DFT results

formula  space group  system  theory  remark  result  measured
V6MnIn  Pm-3  Vac_{In}^{0}, calculated in a cell of 32 atoms  HSE12s  -  DOS within ~0.4 eV of EF 0.953 states/eV per atom  -
ordered GaTe0.5Se0.5  P3m1  isolated sheet, 2-layer-thick film  PBEsol+D3(BJ)  doubtful  E_vac − E_CBM 3.84 eV  -
CaTl3  Pm-3m  (311) surface plane, 5.7 Å thick film  HSE06  doubtful: it includes the strain energy of another functional's geometry  surface energy γ 0.43 J/m2  -
ZrTi3Ni4In2Sb2  C2  -  r2SCAN  doubtful  effective mass of electrons 0.70 mₑ  -
InAs  -  V_{As}^{0}, calculated in a cell of 32 atoms  r2SCAN  doubtful  theoretical largest gap near EF 0.616 eV  undoped InAs (sphalerite, F-43m): band gap 0.36 eV (at Γ)
YGaF6  Fm-3m  (001) surface plane, 12.2 Å thick film  r2SCAN  -  theoretical minimum vertical band gap 6.020 eV  -
HfVS2Te2  -  isolated sheet  rVV10  -  work function Φ 5.26 eV  -
BaMgO2  P3121  -  SevenNet-0 (machine-learned potential)  -  mean atomic volume 17.7 Å^3/atom  -